{"compound": "baddeleyite-type HfO₂", "system": "defect pair of a H interstitial and a Ba-on-Hf substitution, net magnetization 1 μB (q = -2), 0 μB (q = -3)", "method": "HISS", "remark": "one charge is never the lowest (negative U); such values missed their lab check", "E_rel (q = -2, from the q = -3 geometry) [eV]": 1.68, "E_rel (q = -3, from the q = -2 geometry) [eV]": 2.30}
{"compound": "theta-Al₂O₃", "system": "H interstitial, net magnetization 1 μB (q = 0), 0 μB (q = -1)", "method": "HISS", "remark": "one charge is never the lowest (negative U); such values missed their lab check", "E_rel (q = 0, from the q = -1 geometry) [eV]": 2.36, "electron–phonon coupling strength (Huang–Rhys factor) in charge state 0, from the geometry of charge state -1": 29, "1D effective phonon energy ħΩ, charge 0, 0/-1 CCD [meV]": 77, "E_rel (q = -1, from the q = 0 geometry) [eV]": 2.98, "electron–phonon coupling strength (Huang–Rhys factor) in charge state -1, from the geometry of charge state 0": 33, "1D effective phonon energy ħΩ, charge -1, 0/-1 CCD [meV]": 90}